DFT results

Formula; Symmetry; Theory; DOS within ~0.2 eV of E_F [states/eV per atom]
WMnFeAl; F4̄3m, cubic; r2SCAN+rVV10; 0.142